DFT results

r2SCAN+D3(BJ) predicts that AlPOTeSe2 (P1, triclinic) (remark: doubtful: it includes the strain energy of another functional's geometry) has an E_form of -0.8 eV/atom.

DFT (PBEsol) predicts that BaSr2Ga (P4/mmm) has an E_form of -0.2 eV/atom.

DFT (r2SCAN) gives ordered In0.5Ga0.5S (P21/m, monoclinic) an E_form of -0.6 eV/atom.

DFT (PBEsol) gives Au2CuSbS4 (I-42m, tetragonal) an E_form of 0.0 eV/atom.

optB88-vdW gives Au2MgSiTe4 (I-4) an E_form of -0.2 eV/atom.

DFT-LDA gives In2Al2NSb3 (Amm2, orthorhombic) an E_form of -0.1 eV/atom.

DFT-LDA gives NbPtMo2S8 (P-6m2, hexagonal) (remark: doubtful: it includes the strain energy of another functional's geometry) an E_form of -0.9 eV/atom.

hybrid DFT (HSE06) predicts that KLuO2 (P63/mmc, hexagonal) has an E_form of -2.8 eV/atom.